NbSe5 [No. 63] / r2SCAN+D3(BJ) / ΔHf -0.47 eV atom⁻¹
AuNb2C [No. 160] / PBEsol / ΔHf -0.46 eV atom⁻¹
Co2Pt2Cu3 [R3m] / r2SCAN / ΔHf 0.02 eV atom⁻¹
Ga2AuCuSc2 [No. 26] / r2SCAN / ΔHf -0.69 eV atom⁻¹
Ga2In3As2Sb3 [No. 119] / r2SCAN+rVV10 / ΔHf -0.23 eV atom⁻¹
Hf4Ti2Si3Ge [Amm2] / optB88-vdW / ΔHf -0.70 eV atom⁻¹
WZrSi [No. 62] / PBEsol / ΔHf -0.70 eV atom⁻¹
wolframite-type scandium orthotantalate [No. 13] / MACE-MPA-0 (machine-learned potential) / ΔHf -3.37 eV atom⁻¹
TiInAgCu2Se4 [No. 111] / LDA / ΔHf -0.34 eV atom⁻¹
AgSrBa2 [No. 62] / BLYP (remark: doubtful: it includes the strain energy of another functional's geometry) / ΔHf -0.26 eV atom⁻¹
HgCd2MgTe4 [No. 156] / r2SCAN / ΔHf -0.59 eV atom⁻¹
GaIrSrBa [No. 160] / r2SCAN+SOC (remark: doubtful: it includes the strain energy of another functional's geometry) / ΔHf -0.47 eV atom⁻¹
In3Rh3Nb3LiNa2 [No. 44] / SevenNet-l3i5 (machine-learned potential) (remark: doubtful: it relaxed to a cell whose proportions differ from the given one's by over 8%) / ΔHf -0.12 eV atom⁻¹
Ru2ZrBa3O9 [No. 194] / r2SCAN+rVV10 / ΔHf -2.63 eV atom⁻¹
NaBGeO4 [I-4] / LAK (remark: doubtful: it includes the strain energy of another functional's geometry) / ΔHf -2.22 eV atom⁻¹
Os2SrO6 [No. 162] / LDA (remark: doubtful: it includes the strain energy of another functional's geometry) / ΔHf -1.79 eV atom⁻¹
Sc3YLa4O12 [No. 2] / PBEsol / ΔHf -3.62 eV atom⁻¹
Nb2Ta [No. 139] / rev-vdW-DF2 (remark: doubtful: it includes the strain energy of another functional's geometry) / ΔHf 0.00 eV atom⁻¹
Na2TeF6 [No. 149] / SevenNet-l3i5 (machine-learned potential) / ΔHf -2.46 eV atom⁻¹
TaNb3W8 [Cm] / r2SCAN / ΔHf -0.07 eV atom⁻¹
Ga4CuY5 [No. 123] / PBEsol / ΔHf -0.55 eV atom⁻¹
Cu2MgGeSe4 [No. 121] / PET-OMat-S (machine-learned potential) / ΔHf -0.49 eV atom⁻¹
ZnInScN [No. 63] / PET-MAD-S 1.6 (machine-learned potential) / ΔHf -0.74 eV atom⁻¹
GaInZn2Sr [No. 107] / LDA (remark: doubtful: it includes the strain energy of another functional's geometry) / ΔHf -0.31 eV atom⁻¹
CoNi5Ga2 [I4/mmm] / SevenNet-l3i5 (machine-learned potential) / ΔHf -0.27 eV atom⁻¹
PdNiIn2Bi [P3m1] / PBEsol / ΔHf -0.18 eV atom⁻¹
Sr4Si3GeF4 [Pm] / HSE06 / ΔHf -2.20 eV atom⁻¹
ZnMoZrHf [No. 216] / r2SCAN / ΔHf -0.14 eV atom⁻¹
WSi2 [Cmcm] / PBEsol / ΔHf -0.17 eV atom⁻¹; vs expt.: WSi2 (MoSi2-type, C11b, I4/mmm): formation enthalpy -92 kJ/mol (298 K)
In3Ga4Ge2 [P-62m] / optB88-vdW (remark: doubtful: it includes the strain energy of another functional's geometry) / ΔHf 0.08 eV atom⁻¹
Ge2Sb2SeTe4 [No. 8] / PET-OMat-S (machine-learned potential) / ΔHf -0.10 eV atom⁻¹
Bi4Se7S [Cm] / r2SCAN+rVV10 (remark: doubtful: it includes the strain energy of another functional's geometry) / ΔHf -0.36 eV atom⁻¹